Simulation summary

Crystal, Space group, System, Theory, (+/−) CTL above the VBM [eV], (+/−) CTL below the CBM [eV]
BiScS3, "P2_1/m, no. 11", interstitial hydrogen atom, HSE, 1.58, 0.23